DFT results

| crystal | symmetry | theory | calculated electronic band gap [eV] |
|---|---|---|---|
| tetragonal LiBa₂InO₄ | I4̄ | DFT-HSE06 | 4.13 |